Computed values

GeMg₄O₈Si in #156, +1.5% isotropic strain within the (0001) plane by PBE -> cell length a 6.128 angstrom, lattice constant c 4.880 angstrom, density 3.410 g/cm³, ⟨dNN⟩ 1.830 angstrom, shortest center-to-vertex distance in the Mg coordination polyhedron 2.060 angstrom, longest Mg bond length in the first coordination shell 2.324 angstrom
InN₆Sc₅ in #12, +0.5% isotropic strain within the (001) plane by PBE -> cell length a 16.76 angstrom, b-axis lattice constant 3.240 angstrom, lattice constant c 5.562 angstrom, density 4.940 g/cm³, ⟨dNN⟩ 2.248 angstrom, shortest center-to-vertex distance in the In coordination polyhedron 2.334 angstrom
HfNbSe₄, two-dimensional crystal, in-plane uniaxial ε = +1%, ⊥ shortest lattice translation by PBEsol -> cell length a 3.542 angstrom, b-axis lattice constant 6.236 angstrom, ⟨dNN⟩ 2.610 angstrom, vertical distance between the top and bottom atoms 3.254 angstrom, shortest center-to-vertex distance in the Nb coordination polyhedron 2.604 angstrom, longest Nb bond length in the first coordination shell 2.606 angstrom
CdHgSTe in #160, under 1 GPa pressure by PBEsol -> cell length a 4.329 angstrom, lattice constant c 21.33 angstrom, density 6.801 g/cm³, ⟨dNN⟩ 2.597 angstrom, shortest center-to-vertex distance in the S coordination polyhedron 2.529 angstrom, longest S bond length in the first coordination shell 2.581 angstrom